tetragonal BaO2 (I4/mmm), on the r2SCAN+D4 structure; r²SCAN; high-frequency dielectric constant 3.37